Calculated properties

Q: What does ωB97M-V/SMD//B3LYP-D4 give for the transition state in the aqueous cleavage of the Ga-N bond of GaCl2(H2O)-NHGa(OH)2(H2O) (a cluster model of GaN) by water (3 further explicit waters, in pure water, hydrolysis; at this point: Ga-N breaks)?
A: The bond order (Wiberg) of the Ga–N linkage to the departing fragment is 0.07, the q_IAO(central Ga) is 1.05 e and the IAO partial charge of the leaving nitrogen atom is -0.99 e.

Task: estimate the ωB97M-V/SMD//B3LYP-D4 result for the first transition state in the aqueous cleavage of the Ga-N bond of Ga(OH)2(H2O)-NHGa(OH)2(H2O) (a cluster model of GaN) by H2SO4 (3 further explicit waters, etchant at 1 mol/L, its parts already together, a path on which the metal first binds the new group; at this point: Ga-O forms).
Answer: bond order (Wiberg) of the Ga–N linkage to the departing fragment 0.55, q_IAO(central Ga) 1.34 e, IAO partial charge of the leaving nitrogen atom -0.94 e and Wiberg bond order (WBO) of the forming gallium–oxygen bond 0.12

Task: estimate the ωB97M-V/SMD//B3LYP-D4 result for the GaN cluster model GaCl2(H2O)-NHGa(OH)2(H2O) in the intermediate state of its Ga–N bond-breaking reaction with F⁻ in water (3 further explicit waters, etchant at 1 mol/L, a path on which the metal first binds the new group; at this point: with the bond whole and a new group other than water on the metal).
Answer: bond order (Wiberg) of the Ga–N linkage to the departing fragment 0.57, q_IAO(central Ga) 1.09 e, IAO partial charge of the leaving nitrogen atom -0.96 e and Ga-F Wiberg bond order (new bond) 0.53